| formula | space group | method | volume [A^3/atom] |
|---|---|---|---|
| CaTi2Sb2O | P4/mmm | r²SCAN | 21.2 |
| Y6Rh5In | Immm | r²SCAN | 21.0 |
| SnIn3Zn4Sr2 | P-4m2, no. 115 | r²SCAN | 24.0 |
| VRh2Au2 | I4/mmm | r²SCAN | 15.2 |
| AlScY2 | P4/mmm, no. 123 | r²SCAN | 25.8 |
| CsRb2CdCl5 | I4/mcm | r2SCAN+rVV10 | 31.6 |
| Cu4RbF8 | C2/m, no. 12 | r²SCAN | 17.5 |
| GaMn3Ti4 | P4/mmm, no. 123 | r²SCAN | 14.1 |
| Zn11ZrMg | C2/m, no. 12 | r²SCAN | 15.1 |
| IrMnAsO6 | P-31c, no. 163 | r2SCAN+U | 10.7 |
| Te5Br2 | C2/c, no. 15 | r2SCAN+rVV10 | 34.4 |
| NaScGa2Cl6 | P21/c | r2SCAN+rVV10 | 24.6 |
| Tutton salt (NH4)2Be2NiF8·6H2O | - | r2SCAN+U+rVV10 | 8.2 |
| PtCuCl4 | C2/c, no. 15 | r2SCAN+U+rVV10 | 23.1 |
| C22H12F8N6NiO2 | P-1 | r2SCAN+rVV10 | 9.7 |
| In2Ag5Mg2 | Amm2, no. 38 | r²SCAN | 18.7 |